Computed values

Calculations on gaseous NiH2 (name: nickel dihydride) with B2GP-PLYP-D3(BJ)//ωB97X-D3(BJ) (remark: not checked against measurements) yield a vertical detachment energy (VDE) of the anion of 2.19 eV.